DFT results

Calculations on NaCdP in Pnma with DFT-r2SCAN yield a volume per atom of 20.9 Å³ per atom.
Calculations on NiVO3 in P-1 with DFT-r2SCAN yield a modulus of rigidity of 91 GPa and a modulus of elasticity in tension of 237 GPa.
Calculations on NaSr15Ir8Ta8O48 in P1 with DFT-r2SCAN yield a volume per atom of 12.6 Å³ per atom.
Calculations on Hg7Zn8MnSe8S8 in R3m with r2SCAN+rVV10 yield a formation energy per atom of -0.58 eV/atom.
Calculations on Cs12LiAg5BiTa5Te24 in F222 with DFT-r2SCAN yield a net magnetization of 0.00 μB per atom.
Calculations on the (10-10) Na3SeS2 surface in P-62m with r2SCAN+rVV10 yield a surface energy γ of 0.53 J/m².
Calculations on CsZn4Al5Te12 in P1 with r2SCAN+rVV10 yield a formation energy per atom of -0.64 eV/atom.
Calculations on the (001) surface of Ta3Ru12Ga10Ge in Amm2 with the study of adsorption in HSE06 (starting from r2SCAN's structures) yield an E_ads of CO (HSE06) of -0.40 eV.